| compound | symmetry | method | result |
|---|---|---|---|
| CsInS4Si | I222, no. 23 | r2SCAN | pressure dependence of the mean index of refraction d⟨n⟩/dP 69.75 10⁻³ per GPa; largest longitudinal-mode acousto-optic figure of merit 105.07 10⁻¹⁵ s³/kg; largest Brillouin scattering figure of merit n⁷p²/ρv 980.8 10⁻⁹ m² s/kg |
| LiH | P63/mmc | r2SCAN+rVV10 | pressure dependence of the mean index of refraction d⟨n⟩/dP 8.50 10⁻³ per GPa; largest stress-optical coefficient 19.7 per TPa; largest longitudinal-mode acousto-optic figure of merit 5.85 10⁻¹⁵ s³/kg; largest Brillouin scattering figure of merit n⁷p²/ρv 765.9 10⁻⁹ m² s/kg |
| Na2PdSe2 | Cmc2_1, no. 36 | r2SCAN | pressure dependence of the mean index of refraction d⟨n⟩/dP 20.73 10⁻³ per GPa; largest stress-optical coefficient 69.23 per TPa; largest longitudinal-mode acousto-optic figure of merit 84.39 10⁻¹⁵ s³/kg; largest Brillouin scattering figure of merit n⁷p²/ρv 2254.1 10⁻⁹ m² s/kg |
| AsFr2I6Na | Fm-3m, no. 225 | r2SCAN | pressure dependence of the mean index of refraction d⟨n⟩/dP 61.20 10⁻³ per GPa; largest stress-optical coefficient 78.35 per TPa; largest longitudinal-mode acousto-optic figure of merit 189.99 10⁻¹⁵ s³/kg; largest Brillouin scattering figure of merit n⁷p²/ρv 661.6 10⁻⁹ m² s/kg |
| InKTe2 | I4/mcm, no. 140 | r2SCAN+rVV10 | pressure dependence of the mean index of refraction d⟨n⟩/dP 64.83 10⁻³ per GPa; largest stress-optical coefficient 46.48 per TPa; largest longitudinal-mode acousto-optic figure of merit 114.93 10⁻¹⁵ s³/kg; largest Brillouin scattering figure of merit n⁷p²/ρv 2026 10⁻⁹ m² s/kg |
| rock-salt rubidium iodide | - | r2SCAN+rVV10 | pressure dependence of the mean index of refraction d⟨n⟩/dP 35.53 10⁻³ per GPa; largest stress-optical coefficient 21.74 per TPa; largest longitudinal-mode acousto-optic figure of merit 28.8 10⁻¹⁵ s³/kg |
| sodium niobate | R3c, no. 161 | r2SCAN+rVV10 | pressure dependence of the mean index of refraction d⟨n⟩/dP 6.12 10⁻³ per GPa; largest stress-optical coefficient 48 per TPa; largest longitudinal-mode acousto-optic figure of merit 10.88 10⁻¹⁵ s³/kg; largest Brillouin scattering figure of merit n⁷p²/ρv 886.4 10⁻⁹ m² s/kg |
| Cs3HTe | Pm-3m | r2SCAN | pressure dependence of the mean index of refraction d⟨n⟩/dP 37.49 10⁻³ per GPa; largest stress-optical coefficient 10.42 per TPa; largest longitudinal-mode acousto-optic figure of merit 21.85 10⁻¹⁵ s³/kg; largest Brillouin scattering figure of merit n⁷p²/ρv 241.2 10⁻⁹ m² s/kg |